Q: What does LAK + defect scattering theory give for N substituting for Pt in an off-center position in platinum dialuminide [Fm-3m] (remark: not checked against measurements)?
A: The residual resistivity in the dilute limit is 14.0 μΩ cm per at.%.

Task: estimate the harmonic transition-state theory on r²SCAN+rVV10//rev-vdW-DF2 result for Si2H6* dissociation to SiH3SiH2* + H* on Cl/Rh(111) with 6.0 Cl atoms/nm² (cell cross-section 1.01 nm^2) (remark: the same calculation in rev-vdW-DF2 missed its lab check on clean surfaces' barriers; the saddle has no imaginary mode on a rigid slab; the saddle is mainly another motion than the bond's breaking; the slab's lower magnetic state isn't used).
Answer: log10 of the reaction probability per collision from the gas (300 °C, if the layer doesn't block it) -0.6

Task: estimate the harmonic transition-state theory on rev-vdW-DF2 result for the reaction CHC* → C2* + H* on Ni/Si-terminated NiSi(111) (remark: this method missed its lab check on barriers; the surface itself rearranges).
Answer: log10 of the forward rate constant in s⁻¹ (200 °C) 4.4, log10 of the forward rate constant in s⁻¹ (300 °C) 6.0, log10 of the forward rate constant in s⁻¹ (400 °C) 7.2 and log10 of the backward rate constant in s⁻¹ (300 °C, per site at unit coverages) 5.1

Task: estimate the r²SCAN-D4/SMD//B3LYP-D4 result for aqueous acid attack by H3O⁺ on cluster-modeled SiGe (GeH2(SiH3)-OH) with hydrolytic Ge-O bond rupture (1 M etchant, 3 more waters treated explicitly, associative channel) (remark: this method missed its lab check; the change with temperature is unreliable).
Answer: log10 of the Eyring rate per bond in s⁻¹ (80 °C, 1 mol/L of etchant) 6.8 and log10 of the Eyring rate per bond in s⁻¹ (160 °C, 1 mol/L of etchant) 6.4

Q: What does B2GP-PLYP-D3(BJ)//ωB97X-D3(BJ) give for gaseous GaClBr2 (name: dibromochlorogallium)?
A: The vertical ionization energy is 10.95 eV.

Task: estimate the DFT (PBEsol) result for the band of the antisymmetric N-H stretch of hydrogen-bonded NH2 bonded to Si (one mode per cell) at the reacting site after the step N-H* + Hf(NEtMe)4 → N-Hf(NEtMe)3* + HNEtMe on β-Si3N4(0001) with 6.0 NH2 and 6.0 NH per nm² (1.5 nm² cell) (remark: not checked against measurements; the product may have lower forms; rough, from few k-points).
Answer: infrared intensity (per cell, summed over both in-plane directions) 360 km/mol

Task: estimate the PBE0-D3(BJ) on r²SCAN+rVV10 geometries result for one triplet O2 molecule in amorphous SiBCN with 8 at.% H (Si28B24N54C8H10 model) (at the diffusion bottleneck of one supercell, ring containing 2 Si, 5 B, 2 C and 5 N, centred 1.31 Å from the nearest atom of the undistorted network, closest approach O···H 1.96 Å) (remark: not checked against measurements; the glass is a bond-switching model; the search can miss sites where the gas takes an electron or reacts; for the intact gas, which may also react with the glass).
Answer: barrier to permeation (highest point of the easiest path through the glass, relative to the free gas) 1.57 eV and barrier to diffusion (highest point of the easiest path through the glass, relative to the lowest site) 1.85 eV

Task: estimate the binary-encounter-Bethe (BEB) theory on Hartree-Fock orbitals with an ωB97M-V threshold result for gaseous WOCl4(OMe2) (name: tetrachloro(dimethyl ether)oxotungsten) (remark: not checked against measurements; Hartree-Fock's electronic state may differ from DFT's).
Answer: electron-impact ionization rate coefficient (Maxwellian electrons, kT = 2 eV) 2.6e-16 m³/s, electron-impact ionization rate coefficient (Maxwellian electrons, kT = 3 eV) 2.9e-15 m³/s, electron-impact ionization rate coefficient (Maxwellian electrons, kT = 5 eV) 2.3e-14 m³/s and electron-impact ionization rate coefficient (Maxwellian electrons, kT = 10 eV) 1.4e-13 m³/s

Task: estimate the ωB97M-V without VV10//ωB97X-D3(BJ) result for gaseous HfCl4(OMe2) (name: tetrachloro(dimethyl ether)hafnium).
Answer: dipole moment 5.88 D

Q: What does HSE06 + Boltzmann transport with a constant relaxation time give for BaPtAs2 [Cmcm] (r2SCAN structure, axes c < a < b) (remark: the same calculation in r2SCAN missed its lab check on Hall coefficients for a constant mean free path; so anisotropic that a polycrystal's value can lie far from the mean)?
A: The ordinary weak-field Hall coefficient at 295 K (negative if electron-like) (field along a) is -3.28 ×10⁻¹⁰ m³/C, the ordinary weak-field Hall coefficient at 295 K (negative if electron-like) (field along b) is 1.30 ×10⁻¹⁰ m³/C, the ordinary weak-field Hall coefficient at 295 K (negative if electron-like) (field along c) is 7.78 ×10⁻¹⁰ m³/C and the ordinary weak-field Hall coefficient at 295 K (negative if electron-like) (averaged over directions) is 1.93 ×10⁻¹⁰ m³/C.

Q: What does transition-state theory with Eckart tunneling on PBE0-D3(BJ)//ωB97X-D3(BJ) give for the gas-phase reaction Hf(CH3O)3Cp + cyclo[CH2SiH2CH2SiH2] → Hf(CH2SiH2CH2SiH2(cyclo[CHCHCHCHCH]))(CH3O)3 (second reactant: a molecular model of a carbosilane ring of two Si; surface modeled: a low-k organosilicate) (remark: not checked against measurements; another of the model's groups binds in the highest saddle, which may lie too low)?
A: The log10 of the rate constant in cm³ molecule⁻¹ s⁻¹ (100 °C, high-pressure limit) is -39.7, the log10 of the rate constant in cm³ molecule⁻¹ s⁻¹ (200 °C, high-pressure limit) is -34.7, the log10 of the rate constant in cm³ molecule⁻¹ s⁻¹ (300 °C, high-pressure limit) is -31.4 and the log10 of the rate constant in cm³ molecule⁻¹ s⁻¹ (400 °C, high-pressure limit) is -29.1.

Task: estimate the HSE06 hybrid DFT result for a vacancy of Al next to a vacancy of N in wurtzite AlN [P63mc] (in its lowest form at each charge) (remark: not checked against measurements).
Answer: relaxation volume (charge 0) 8.3 Å³, slope of the formation energy with tensile biaxial strain in the (001) plane (charge 0) -223 meV/%, slope of the formation energy with tensile strain under uniaxial stress along [100] (charge 0, minimum over orientations) -97 meV/% and slope of the formation energy with tensile strain under uniaxial stress along [100] (charge 0, maximum over orientations) -70 meV/%

Task: estimate the RPBE result for F at the Ru(0001)/TiN(111) coincidence interface with Ti-terminated TiN (areal solute density 1/1.01 nm⁻², commensurate 16:13 surface cells, θ = 13.9°, ε(TiN) = 0.3%, 0.3%) (remark: the same calculation in r2SCAN missed its lab check; an idealized interface, with no sites tried inside the TiN; the conductor would break within itself first).
Answer: Rice-Wang change in the work of separation per solute atom (negative if embrittling) (solute on the TiN fracture surface) -3.89 eV

Q: What does rev-vdW-DF2//r²SCAN+rVV10 give for the reaction Mg* + TiF4(g) → [1 Ti in Mg's place, with 2 F adsorbed]* + MgF2(g) at a top Mg atom (originally bonded to 5 O) on clean (100) surface of MgO (1.41 nm^2 surface supercell) (remark: not checked against measurements)?
A: The reaction energy of the conversion is 0.97 eV.

Task: estimate the r²SCAN+rVV10 result for SiCl4 adsorbate on Ge(111) with a complete Ge–Cl termination layer (intact molecule, surface coverage 0.80 nm^-2).
Answer: net Bader charge on the adsorbate 0.01 e and vacuum level shift on adsorption 0.00 eV

Task: estimate the CCSD(T)//PBE0-D3(BJ) result for the gas-phase reaction AlCl2(OEt) → AlCl(OEt) + Cl (remark: not checked against measurements).
Answer: bond dissociation enthalpy at 298 K 486.3 kJ/mol

Task: estimate the r²SCAN+rVV10 result for N replacing one S atom in isolated 1L puckered SnS.
Answer: most stable charge with Fermi level in mid gap -1 e

Q: What does a collision-limit estimate on PBE0-D3(BJ) give for the gas-phase reaction CoCl2(thf) → CoCl2 + THF (thf: tetrahydrofuran) (remark: not checked against measurements)?
A: The log10 of an upper bound on the high-pressure rate constant in s⁻¹ (200 °C) is 7.4, the log10 of an upper bound on the high-pressure rate constant in s⁻¹ (300 °C) is 9.1 and the log10 of an upper bound on the high-pressure rate constant in s⁻¹ (400 °C) is 10.3.

Q: What does rev-vdW-DF2 give for the reaction Mo(CH2CHCH2)Cp(CO)2* + O* → Mo(cyclo[CCHCHCHCH])(CH2CHCH2)(CO)2* + OH* on Mo(111)?
A: The C-H distance in the transition state (breaking bond) is 1.45 Å, the H-O distance in the transition state (forming bond) is 1.26 Å, the magnitude of the transition state's imaginary frequency (rigid slab) is 1450 cm-1, the net Bader charge on the adsorbate in the transition state is -3.46 e and the zero-point correction to the forward barrier is -0.10 eV.

Q: What does r²SCAN + T-matrix and Boltzmann transport give for Al on C's site in 4H-SiC [P63mc] (4H polytype, hexagonal (h) C site, charge -1, no free-carrier scattering, 1e20 defects/cm³, averaged over directions) (remark: this method missed its lab check on dopants that give free carriers; the defect's scattering is probably a little low)?
A: The lattice thermal conductivity at 200 K is 370 W/(m K), the lattice thermal conductivity at 400 K is 148 W/(m K) and the lattice thermal conductivity at 600 K is 98.0 W/(m K).

Task: estimate the HSE06 hybrid DFT result for O_i defect in amorphous Ga-Zn oxide, cation ratio Ga:Zn = 5:1 (peroxo species when q = 0, r(O–Ga) = 2.06, 2.07 Å and, for the partner atom, r(O′–Ga) = 1.93, 2.06 Å) (remark: a learned potential made the glass; not checked against measurements, and a related check on crystals missed; the RPA puts such levels lower in energy; one site in one model).
Answer: transition level below conduction band (0/-2) 1.64 eV

Task: estimate the DFT (PBEsol) result for ruthenium monoaluminide [Pm-3m] (tensile loading in the [111] direction, uniaxial stress state) (remark: the same calculation in r2SCAN missed its lab check; in r2SCAN an instability sets in before the peak).
Answer: ideal tensile strength (first peak of the true stress) 24.3 GPa

Q: What does ωB97X-D3(BJ) give for gaseous GeMe3(NC4H8)⁺ (doublet, cation of: trimethyl(pyrrolidino)germane)?
A: The Hirshfeld charge on the Ge atom is 0.49 e, the Hirshfeld charge on each methyl ligand is 0.00 e, the Hirshfeld charge on the pyrrolidino ligand is 0.51 e, the Hirshfeld spin population on the Ge atom is 0.02, the Hirshfeld spin population on each methyl ligand is 0.01 and the Hirshfeld spin population on the pyrrolidino ligand is 0.95.

Q: What does r²SCAN + Boltzmann transport with electron-phonon scattering give for purple gold (AuAl2) (remark: this method missed its lab check on Hall coefficients for a constant mean free path)?
A: The ordinary weak-field Hall coefficient at 295 K (negative if electron-like) is 1.77 ×10⁻¹⁰ m³/C and the phonon-limited Hall mobility at 295 K is 30 cm²/(V s).

Task: estimate the HSE06 hybrid DFT result for the In-vacancy pair (In_Ga–V_Ga) in β-gallium sesquioxide [C2/m] (lowest-energy configuration for each charge state) (remark: the supercell may bias an open shell's anisotropy; not checked against measurements).
Answer: transition level above the valence band top at a hydrostatic volume change of -1.5% (-1/-2) 2.081 eV, transition level above the valence band top at a hydrostatic volume change of +1.5% (-1/-2) 1.999 eV, transition level above the valence band top at -2% biaxial strain in the (001) plane (-1/-2) 1.990 eV, transition level above the valence band top at +2% biaxial strain in the (001) plane (-1/-2) 1.917 eV, transition level above the valence band top at -1% strain under uniaxial stress along [100] (-1/-2) 2.096 eV and transition level above the valence band top at +1% strain under uniaxial stress along [100] (-1/-2) 1.979 eV

Q: What does HSE06 ΔSCF give for the mean line of the regular O atoms inside the amorphous SiO2 in a stack of nitrogen-containing SiO2 on the ±(0001) surfaces of 4H-SiC (remark: one small model of the interface)?
A: The core-level O 1s binding energy (from the valence band maximum of 4H-SiC, calibrated to one measured line) is 530.86 eV.

Q: What does ωB97M-V/SMD//B3LYP-D4 with no outer waters give for the substitution of C3H3N2⁻ for H2O in aqueous [Ga(H2O)6]³⁺ to form [Ga(C3H4N2)(OH)(H2O)4]²⁺ (ligand, in any protonation state: pyrazole) (remark: this method missed its lab check; the method's mean absolute error on like measurements is 8.1 log units)?
A: The log10 of the binding constant at 25 °C is 26.3 and the standard Gibbs energy of reaction at 25 °C is -149.9 kJ/mol.

Task: estimate the scalar-relativistic r²SCAN result for the helium–nickel neutral-atom pair in isolation (lowest state found, E(AB) − E(A) − E(B)) (remark: not checked against measurements).
Answer: interaction energy (0.05 Å apart) 11066.2 eV, interaction energy (0.07 Å apart) 6963.8 eV, interaction energy (0.1 Å apart) 4096.8 eV, interaction energy (0.125 Å apart) 2874.8 eV, interaction energy (0.15 Å apart) 2114.8 eV and interaction energy (0.2 Å apart) 1235.2 eV

Q: What does LAK on r²SCAN geometries give for an O atom (bonded to 1 In, 1 Ga and 2 Zn; 3.86 Å from the defect) at interstitial H (charge -1; as a hydroxyl; nearest metals Zn at 2.3 Å, Ga at 2.3 Å, Zn at 2.6 Å, Zn at 2.7 Å and In at 2.7 Å) in a-InGaZnO (In:Ga:Zn = 4:2:3) (remark: such values missed their lab check; a learned potential made the glass; metals trap two of the electrons, and in HSE06 such forms are almost never as stable as charge +1)?
A: The quadrupole coupling C_Q of ¹⁷O is 1.65 MHz.

Q: What does HSE06 hybrid DFT give for the O-vacancy pair (O_P–V_Ga) in zinc-blende gallium monophosphide (lowest-energy configuration for each charge state) (remark: not checked against measurements)?
A: The transition level above the valence band top at a hydrostatic volume change of -1.5% (0/-1) is 0.514 eV, the transition level above the valence band top at a hydrostatic volume change of +1.5% (0/-1) is 0.545 eV, the transition level above the valence band top at +2% biaxial strain in the (001) plane in the most favourable orientation (0/-1) is 0.390 eV, the transition level above the valence band top at -1% strain under uniaxial stress along [110] in the most favourable orientation (0/-1) is 0.457 eV and the transition level above the valence band top at +1% strain under uniaxial stress along [110] in the most favourable orientation (0/-1) is 0.513 eV.

Task: estimate the harmonic free energies on RPBE//rev-vdW-DF2 result for an overlayer of NH3 on Al-terminated Al3Ta(110) (cell cross-section 1.4 nm^2) (remark: not checked against measurements; rough, and ignores reactions).
Answer: equilibrium coverage (200 °C, under 10 Pa of NH3) 0.0 per nm², equilibrium coverage (300 °C, under 10 Pa of NH3) 0.0 per nm² and equilibrium coverage (400 °C, under 10 Pa of NH3) 0.0 per nm²

Q: What does r²SCAN+rVV10 give for wurtzite-type ZnO substituted with sodium on 4.17% of the cation sites and compensating oxygen vacancies on 2.08% of the oxygen sites (fully relaxed, single Zn46Na2O47 SQS) (remark: not checked against measurements)?
A: The static permittivity perpendicular to c (at fixed strain) is 8.59 and the static permittivity along c (at fixed strain) is 9.53.